DD-r²SCAN run on alpha-quartz SiO2 (P3221), Ga on Si's site next to interstitial H, net spin 0 μB at charge 0 and 1 μB at charge -1 (remark: it has rearranged away from the named sites; one charge is never the lowest (negative U); one vibration describes it poorly; such values missed their lab check) finished: Huang Rhys factor (charge 0, from the geometry of charge -1) = 81, effective phonon energy (charge 0, along the 0/-1 configuration coordinate) = 34 meV, effective phonon energy (charge -1, along the 0/-1 configuration coordinate) = 33 meV, emission width at 0 K (hole capture at charge -1) = 0.61 eV